Computed values

## gas-phase dissociation Ru(NH2)(hfac)(CO)2⁻ → Ru(hfac)(CO)2⁻ + NH2, hfac: hexafluoroacetylacetonato
ωB97M-V//ωB97X-D3(BJ) results
remark: not checked against measurements
dissociation energy D_0: 1.74 eV

## gas-phase dissociation V(NtBu)Br3⁻ → VBr3⁻ + NtBu
ωB97M-V//ωB97X-D3(BJ) results
remark: not checked against measurements; far from the other functionals; the double hybrid and the other functionals disagree
dissociation energy D_0: 3.40 eV

## NCO⁺ formation by elimination of neutral Y(NCO)₂ from gas-phase Y(NCO)₃⁺
ωB97M-V//ωB97X-D3(BJ) results
remark: not checked against measurements
dissociation energy D_0: 6.84 eV

## the gas-phase dissociation BMe2(SiMe3)⁻ → BMe2⁻ + SiMe3
ωB97M-V//ωB97X-D3(BJ) results
remark: not checked against measurements; more diffuse functions might bind the anion more; the ion is at best metastable
dissociation energy D_0: 3.54 eV

## the gas-phase dissociation NiH(iPr-amd)⁺ → NiH⁺ + iPr-amd, iPr-amd: N,N'-diisopropylacetamidinato
ωB97M-V//ωB97X-D3(BJ) results
remark: not checked against measurements; a ground state's spin is unsure
dissociation energy D_0: 4.29 eV

## gas-phase dissociation SbMe2(OSiMe3)⁻ → SbMe2⁻ + OSiMe3
ωB97M-V//ωB97X-D3(BJ) results
remark: not checked against measurements; the ion is at best metastable
dissociation energy D_0: 2.84 eV

## gas-phase dissociation Y(iPr)Cl2⁺ → Y(iPr)Cl + Cl⁺
ωB97M-V//ωB97X-D3(BJ) results
remark: not checked against measurements
dissociation energy D_0: 10.81 eV

## the gas-phase dissociation NiH(dmap)⁺ → NiH + dmap⁺ (rearranged), dmap: 1-dimethylamino-2-propoxo
ωB97M-V//ωB97X-D3(BJ) results
remark: not checked against measurements; the ion is at best metastable
dissociation energy D_0: -0.10 eV